{"formula": "an As vacancy near the interface of Al2O3 on As-terminated In0.5Ga0.5As(001)", "case": "1.1 Å into the In0.5Ga0.5As from interface 1, the upper As-terminated (001) face of In0.5Ga0.5As against Al2O3", "xc": "TASK", "remark": "one site in one model; shallow levels aren't counted", "charge state stable throughout the band gap of In0.5Ga0.5As [e]": 1}